DFT results

compound & space group & system & functional & remark & result \\
\hline
regular Si-O bond near the HfO$_{2}$/Si(001) interface & - & 0.4 Å into the Si from interface 1, the upper (001) face of Si against HfO2, total charge 0, reaction: among the atoms of Si-O + HF, a step that breaks Si-O, Hf-O, O-Hf, O-H, Hf-F, Hf-O, O-Hf, Hf-O and Hf-F and forms Si-F, O-H, O-Hf, O-Hf, Hf-O, Hf-O and O-Hf & RPBE & one path at one site in one model; a more direct path may be much lower; may include a change elsewhere in the stack; not checked against measurements & energy of the transition state relative to the neutral site alone and HF in the gas 2.26 eV \\
rutile SnO$_{2}$ & - & Sb–N defect pair ($\mathrm{Sb_{Sn}}$–$\mathrm{N_{O}}$), charge +1, spin 1/2, about Cs symmetry, nucleus: Sb with 5 O at 1.98 to 2.01 Å and 1 N at 2.07 Å, part of the defect, 2.07 Å from the atom with the most spin & r2SCAN on HSE06 geometries & the isotropic part lacks core polarization; in a test radical the isotropic part was over 25% off the all-electron value & isotropic ¹²¹Sb hyperfine coupling a -234 MHz; axial ¹²¹Sb hyperfine coupling b (A∥ = a + 2b) -9.70 MHz \\
monoclinic ZrO$_{2}$ & - & La–Ga defect pair ($\mathrm{La_{Zr}}$–$\mathrm{Ga_{Zr}}$), in its lowest form at each charge & DD-r2SCAN & not checked against measurements & lowest principal value of the elastic dipole (positive if it expands the crystal) (charge -2, Fermi level at the valence band top) 4.2 eV; middle principal value of the elastic dipole (positive if it expands the crystal) (charge -2, Fermi level at the valence band top) 11.7 eV; highest principal value of the elastic dipole (positive if it expands the crystal) (charge -2, Fermi level at the valence band top) 27.4 eV \\
transition state of the gas-phase reaction Al(CH3)3 + Si(OH)3(Si(OH)3) → Al(Si(OH)3)(CH3)2 + Si(OH)3(CH3) & - & singlet path, step 2 of 2; second reactant: a molecular model of an oxygen vacancy, which is an Si-Si bond; surface modeled: silica & ωB97X-D3(BJ) & another of the model's groups binds in the highest saddle, which may lie too low & Al-C distance (bond that the reaction breaks) 3.88 Å; Si-Si distance (bond that the reaction breaks) 2.97 Å; Si-Si Mayer bond order (bond that the reaction breaks) 0.35; Al-Si distance (bond that the reaction forms) 2.47 Å; Al-Si Mayer bond order (bond that the reaction forms) 0.53 \\
interstitial H at the Σ5 (210)[001] symmetric tilt grain boundary in diamond-cubic Si & - & most stable site, charge 0, one solute atom per 0.99 nm² & r²SCAN & - & shortest H-Si distance from the solute 1.65 Å; Hirshfeld magnetic moment of the H solute 0.03 μB; Voronoi volume of the H solute 19.2 Å³ \\
cyclo[CCHCHCHCH]* + O* → cyclo[CCCHCHCH]* + OH* on Rh(100) & - & - & rev-vdW-DF2 & not checked against measurements & reaction energy (each species adsorbed separately) 0.07 eV \\
diamond-cubic Ge & Fd-3m & Cd on Ge's site, at the measured lattice, charge -1, spin 1/2, about Cs symmetry, nucleus: Ge with 4 Ge at 2.45 Å, 3.93 Å from the atom with the most spin, mean of 2 alike & HSE06 & probably depends on the cell's size; sensitive to the k-mesh; the isotropic part lacks core polarization & principal ⁷³Ge hyperfine value (smallest in size) -1.82 MHz; principal ⁷³Ge hyperfine value (middle in size) -2.01 MHz; principal ⁷³Ge hyperfine value (largest in size) -8.62 MHz \\
bare Cu2O(111) & - & Mo atom (bonded to 6 C, and to 2 Cu of the surface) of intact adsorbed Mo(CO)6, coverage 0.81 per nm² & r2SCAN ΔSCF on r2SCAN+rVV10 geometries & not checked against measurements; another termination may be more stable; the surface is metastable, as it has a lower form; partly dissociated, with a bond stretched by over 18%; includes a rearrangement of the slab; a bond of the surface opens; less sure, as electrons probably drifted into a level that the hole pulls down; less sure for a transition metal in a compound & core-level Mo 3d5/2 binding-energy shift (relative to Mo bonded to 6 C in gaseous hexacarbonylmolybdenum) -1.01 eV; final-state (screening) part of the Mo 3d5/2 shift (relative to Mo bonded to 6 C in gaseous hexacarbonylmolybdenum) -1.74 eV \\